DFT results

* cubic La₄Sb₃As (No. 221): rev-vdW-DF2 (remark: doubtful: it includes the strain energy of another functional's geometry) energy of mixing from LaSb and LaAs in the Fm-3m structure 35.52 meV/atom
* tetragonal La₂SbAs (No. 123): LDA energy of mixing from LaSb and LaAs in the Fm-3m structure 46.39 meV/atom